First-principles data

DFT (PBEsol) run on α-cristobalite SiO2(101) with 4.9 single silanols per nm², band of the antisymmetric deformation of CH3 bonded to N (12 modes per cell) at the reacting site after the step Ge-O-H* + Hf(NMe2)4 → Ge-O-Hf(NMe2)3* + HNMe2 (earlier: GeCl4 binds at O-H and loses Cl as HCl, then H2O replaces the grafted group's Cl with OH, releasing HCl (three times)), 1.6 nm² cell (remark: such values missed their lab check in r2SCAN+rVV10; the product may have lower forms) finished: harmonic freq. (intensity-weighted avg.) = 1412 1/cm